Simulation summary

amorphous indium gallium zinc oxide with an atomic ratio of In:Ga:Zn = 4:1:1, In atom (neighbours O at 2.07, 2.07, 2.13, 2.16 and 2.42 Å; nearest metal In at 3.31 Å; 2.84 Å from the defect) at interstitial H (charge +1; as a hydroxyl; nearest metals In at 2.7 Å, In at 2.7 Å, In at 2.8 Å, In at 3.0 Å and In at 3.1 Å); HSE06 ΔSCF on r²SCAN geometries (remark: not checked against measurements; a learned potential made the glass; the structure isn't a minimum in HSE06; includes a lasting rearrangement of the glass; without the cell's charged background, about 0.2 eV higher per unit of positive charge); core-level In 3d binding-energy shift (relative to its element's mean in the defect-free film): 0.31 eV
amorphous Al2O3 with 7.2 OH per nm², F atom (bonded to Si; accepting an H bond from O; one of 2 alike) of intact adsorbed SiF2, coverage 0.90 per nm²; PBEsol ΔSCF on r²SCAN+rVV10 geometries (remark: its lab check passed, but had no case like this; one small patch, and a learned potential made the glass; the surface is metastable, as it has a lower form; a bond of the surface opens); core-level F 1s binding energy (from the vacuum level of the adsorbate-free surface, calibrated to one measured line): 690.70 eV
a-Si₃N₄ surface bearing 4.3 NH₂ groups and 4.3 NH groups per nm², reaction Mo(MeCp)(CO)2(NO) → Mo(MeCp)(CO)(NO)* + CO (Mo(MeCp)(CO)2(NO) = dicarbonyl(methylcyclopentadienyl)(nitrosyl)molybdenum) at a full inhibitor layer of acetic acid (bound by AcOH + NH2* → C2H3O2* + NH3; 4.3 per nm²), surface cell area 1.16 nm²; rev-vdW-DF2//r²SCAN+rVV10 (remark: not checked against measurements; an unconfirmed saddle; its edge-sharing tetrahedra may be unusually reactive; one patch of a glass that a learned potential made; the slab has a lower form); transition-state energy (relative to the separated reactants): 2.02 eV; activation barrier (from the adsorbed state): 2.77 eV; shift of the transition-state energy by the inhibitor (inhibited less uninhibited surface, each at its best site): 1.49 eV
hydroxylated β-Ga₂O₃(010) surface with 5.8 terminal and 5.8 bridging OH groups per nm², band of the O-H stretch of hydrogen-bonded OH bonded to two Ga (the highest in wavenumber of 4 such; 2 modes per cell), 1.4 nm² surface cell; PBEsol (remark: not checked against measurements; rough, from few k-points); infrared intensity (per cell, summed over both in-plane directions): 1800 km/mol
decomposition of surface-bound RuHF₄ to surface-bound RuF₄ and hydrogen adatom on Ru(0001); RPBE//rev-vdW-DF2 (remark: further bonds break past the saddle); activation barrier from the adsorbed reactant: 0.18 eV
regular O atom near the a-Al₂O₃/a-InGa₃Zn₂O₈ interface, 5.2 Å into the amorphous Al2O3 from interface 1, total charge +1, reaction: O-H → H on another O, sought towards the channel's middle; HSE06 + transition-state theory with a kT/h prefactor (remark: one path at one site in one model; the reactants have a lower arrangement; not checked against measurements); log10 of the zero-point-corrected forward rate per second (at 125 °C): 8.1; log10 of the zero-point-corrected forward rate per second (at 400 °C): 10.3
the reaction Co(Me-amd)2* + H* → Co(Me-amd)* + HMe-amd* on Si-terminated CoSi2(111), HMe-amd: N,N'-dimethylacetamidine, Me-amd: N,N'-dimethylacetamidinate; harmonic transition-state theory on r²SCAN+rVV10//rev-vdW-DF2 (remark: the same calculation in rev-vdW-DF2 missed its lab check on barriers); log10 of the forward rate constant in s⁻¹ (200 °C, per site at unit coverages): 4.5; log10 of the forward rate constant in s⁻¹ (300 °C, per site at unit coverages): 6.0; log10 of the forward rate constant in s⁻¹ (400 °C, per site at unit coverages): 7.1; log10 of the backward rate constant in s⁻¹ (300 °C, per site at unit coverages): 0.7
gaseous AgS, name: silver monosulfide; ωB97M-V//ωB97X-D3(BJ); S 3p share of the extra electron's orbital in the relaxed anion: 94 %; root-mean-square radius of the extra electron's orbital in the relaxed anion: 1.6 Å
niobium ruthenium boride (NbRuB) (space group Pmma), relaxed using the r2SCAN functional, b the shortest axis and a the longest; r²SCAN + Boltzmann transport with a constant mean free path (remark: not checked against measurements); transverse orbital magnetoresistance Δρ/ρ (averaged over three axes, with field times mean free path at 100 T nm): 1.7 %; transverse orbital magnetoresistance Δρ/ρ (averaged over three axes, with field times mean free path at 1000 T nm): 54 %; longitudinal orbital magnetoresistance Δρ/ρ (averaged over three axes, with field times mean free path at 100 T nm): 0.69 %; longitudinal orbital magnetoresistance Δρ/ρ (averaged over three axes, with field times mean free path at 1000 T nm): 12 %
amorphous SiO₂ film surface with an areal OH density of 4.1/nm², reaction O-H* + Ru(tmm)(CO)3 → O-Ru(CO)3(tmm·H)* (Ru(tmm)(CO)3 = tricarbonyl(trimethylenemethane)ruthenium) at a full inhibitor layer of 2,2,6,6-tetramethyl-3,5-heptanedione (enol) (bound by Hthd + OH* → C11H19O2* + H2O; 1.4 per nm²), less one molecule per cell,, supercell area 1.45 nm², p_gas = 10 Pa; transition-state theory on optB88-vdW//r²SCAN+rVV10 (remark: not checked against measurements; one patch of a glass that a learned potential made; the slab has a lower form; with estimated vibrations); Arrhenius activation energy of the reaction from the adsorbed state (250 °C): 0.95 eV; log10 of the rate constant of the reaction from the adsorbed state in s⁻¹ (250 °C): 3.0; log10 of the reverse rate constant in s⁻¹ (250 °C): 2.6; log10 of the forward rate per site in s⁻¹, ignoring the reverse reaction (250 °C): -1.5
amorphous TiO₂ film surface with an areal OH density of 4.1/nm², bis(ethylcyclopentadienyl)ruthenium adsorbed on a full inhibitor layer of pyridine (bound by pyridine + H* → C5H6N*; 1.4 per nm²), supercell area 1.46 nm², p_gas = 10 Pa; transition-state theory on optB88-vdW//r²SCAN+rVV10 (remark: not checked against measurements; one patch of a glass that a learned potential made; the reference layer relaxed to a lower form; with estimated vibrations); log10 of the equilibrium fractional coverage by the intact molecule, ignoring reactions (250 °C): -3.7
free-standing monolayer 1T-HfS2 with one S vacancy in the upper face, periodic boundary conditions, 47-atom sheet; r²SCAN+rVV10; highest filled level relative to the vacuum (upper face): -5.13 eV; lowest empty level relative to the vacuum (upper face): -4.97 eV
zinc-blende GeSi (space group F-43m), La on Ge's site, ordered model, charge -1, La relaxed off the site, like an interstitial beside a vacancy, no free-carrier scattering, 1e20 defects/cm³; r²SCAN + T-matrix and Boltzmann transport (remark: this method missed its lab check on dopants that give free carriers; the real, disordered material conducts heat much less well; rough, as an atom is too loosely held to be harmonic); mean phonon-defect scattering rate from the mass change alone (0.5 THz): 0.0084 ns⁻¹; mean phonon-defect scattering rate from the mass change alone (1 THz): 0.16 ns⁻¹; mean phonon-defect scattering rate from the mass change alone (1.5 THz): 1.2 ns⁻¹; mean phonon-defect scattering rate from the mass change alone (2 THz): 8.7 ns⁻¹; mean phonon-defect scattering rate from the mass change alone (3 THz): 48 ns⁻¹; mean phonon-defect scattering rate from the mass change alone (4 THz): 25 ns⁻¹
clean (110)-oriented RuAl surface, I atom (bonded to 2 Ru of the surface) of reacted SiH2I2 (split into SiH (on Ru), H (on Ru), I (on Ru) and I (on Al and Ru)), at a coverage of 1.00/nm²; r²SCAN+rVV10 (remark: other products may be lower); shortest bond length I-Ru (to the surface): 2.66 Å; longest bond length I-Ru (to the surface): 2.72 Å; height above the adsorbate-free surface's top heavy atom: 2.4 Å
gaseous IrH(chd), name: (1,3-cyclohexadiene)hydridoiridium; ωB97X-D3(BJ); Ir-H distance (center to ligand): 1.655 Å; shortest Ir-C distance (center to ligand): 2.034 Å; longest Ir-C distance (center to ligand): 2.169 Å; H-Ir-chd angle: 147 degrees
elementary step H₂O* + F* ⟶ HF* + OH* on F-precovered Ir(111) at 13.6 F per nm², supercell area of 1.03 nm²; RPBE//rev-vdW-DF2 (remark: the clean surface's value is doubtful; the barrier may be too low, as DFT didn't follow the whole path); energy of the transition state less that on the clean surface, both relative to the gas: -0.45 eV
Si(100)-(2×1), with one H on each dimer atom, reaction RuO4 → RuO3* + O* (with further changes of bonds, opening one of the surface's Si-Si bonds, with one of its O inserted into a bond of the surface), 1.18 nm² cell; HSE06-D3(BJ)//r²SCAN+rVV10 (remark: not checked against measurements; other bonds change too; the path was followed in a higher electronic state); reaction energy (from the separated reactants to the adsorbed products): -5.68 eV
amorphous indium gallium zinc oxide with an atomic ratio of In:Ga:Zn = 2:1:1, O atom (bonded to 1 In, 1 Ga and 1 Zn at 1.83 to 2.08 Å) (the lower in coupling of 2 such), pristine structure from quench run 5; LAK on r²SCAN geometries (remark: such values missed their lab check; a learned potential made the glass); quadrupole coupling C_Q of ¹⁷O: 4.94 MHz
W substituting for Al at the Σ5 (310)[001] symmetric tilt grain boundary in CsCl-type NiAl, substituting on the most open Al site, one solute atom per 0.78 nm²; r2SCAN (remark: not checked against measurements); segregation energy from a substitutional site in bulk NiAl (negative if bound): -0.33 eV
δ-Ni₂Si(100) slab in which one Ni atom 0.7 Å below the Ni-terminated surface is replaced by Ru, b < a < c setting; RPBE on rescaled rev-vdW-DF2 geometries (remark: the same calculation in rev-vdW-DF2 missed its lab check on pure metals; the clean slab may be magnetic); substitution energy (Ru taken from solid Ru, Ni returned to ferromagnetic solid Ni): 0.65 eV
gas-phase dissociation AlF3(PMe3) → AlF3 + PMe3; ωB97M-V//ωB97X-D3(BJ) (remark: not checked against measurements); bond dissociation energy at 0 K: 1.48 eV
gas-phase dissociative ionization e⁻ + SiCl2(SMe) → SiCl2⁺ + SMe + 2 e⁻; PBE0-D3(BJ)//ωB97X-D3(BJ) (remark: not checked against measurements); thermochemical threshold energy at 0 K: 11.54 eV
porous carbon-doped oxide (SiCOH) with a methyl-to-silicon ratio of 2:3 (Si₂₇C₁₈O₄₅H₅₄ supercell), reaction Si-CH3 + H2 → Si-H + CH4 of one molecule with one Si-CH3 bond, scission of a representative 1.84 Å bond, with 3 O and 1 C around the attacked silicon and 3 H and 1 Si around the leaving carbon, whose other bonds lie 111°, 111° and 111° from it; r²SCAN on r²SCAN+rVV10 geometries (remark: barely checked against measurements; the glass is a bond-switching model; other bonds change too; probably about 0.2 eV too low, to judge by coupled cluster on molecules); transition-state energy (relative to the free gas and the empty glass): 3.08 eV; activation barrier (from the molecule's lowest state beside the bond): 3.09 eV
dangling bond of Si3≡Si• type near the Si(001)/Si₂N₂O interface, 1.0 Å into the Si from interface 2, total charge 0, reaction: Si• + H2 → Si-H + H; LC-ωPBE (remark: one path at one site in one model; the released atom ends up bonded, not free; an end point may not be fully relaxed; the path dips below its end; the same calculation in HSE06 missed its lab check); energy of the final state relative to the neutral dangling bond alone and H2 in the gas: 0.59 eV